Calculated properties

* iron indium sulfide (I4$_1$/amd): PBEsol electronic DOS in a window of about ±0.4 eV centered on the Fermi energy 0.378 states/eV per atom, degree of spin polarisation around E$_F$ -90.83 %, maximum atom-resolved spin moment 3.054 Bohr magnetons
* Nb$_2$TaP$_3$ (P-6m2), neutral P vacancy defect ($\mathrm{Vac_{P}}$) (next to 6 Nb), 24-atom supercell: optB88-vdW electronic DOS in a window of about ±0.4 eV centered on the Fermi energy 0.431 states/eV per atom
* AlIn$_2$N$_3$ (P3m1), Ge replacing Al ($\mathrm{Ge_{Al}}$), substitution level 1/4: PBE (remark: doubtful: it includes the strain energy of another functional's geometry) ΔE$_{sub}$ 2.75 eV
* GaB$_2$N$_3$ (Imm2), C replacing N ($\mathrm{C_{N}}$) (3-fold site), substitution level 1/15: LDA (remark: doubtful: it includes the strain energy of another functional's geometry) ΔE$_{sub}$ 4.20 eV
* MoNbN$_2$ (11-20) (P-6m2), 4.4 Å thick layer: PBEsol surface energy σ 2.17 J m⁻²
* WSnTe2Se2 (P-1): LAK (remark: doubtful: it includes the strain energy of another functional's geometry) formation energy -0.06 eV per atom
* Zn$_4$Pd$_3$Ag (R-3m): PBEsol electronic DOS in a window of about ±0.4 eV centered on the Fermi energy 0.342 states/eV per atom, E$_{mix}$ (ref. AgZn and PdZn, both R-3m) -9.994 meV/atom
* Pb$_2$MgS$_2$Se (C2/m), Sb replacing Mg ($\mathrm{Sb_{Mg}}$), substitution level 1/5: PBE lattice constant a 7.152 angstrom, b-axis lattice constant 12.75 angstrom, unit-cell edge length c 4.038 angstrom, ⟨d⟩ from the doped site to its 6 NNs 2.836 angstrom, change in average atomic volume 1.450 %